compound	theory	remark	barrier along the proposed path, relative to the separately adsorbed reactants [eV]
elementary reaction MoI4(ads) + SiI3(ads) → MoI3(ads) + SiI4(ads) on Mo/Si-terminated tetr-MoSi2(110)	RPBE//rev-vdW-DF2	close to its periodic image, so may depend on the cell's size; no saddle was found on the path	1.23
elementary step AlH3Cl(ads) + Cu(ads) → AlH2Cl(ads) + CuH(ads) on η2-CuAl(001) (Al/Cu termination, axes b < c < a)	rev-vdW-DF2	this method missed its lab check; no saddle was found on the path	0.43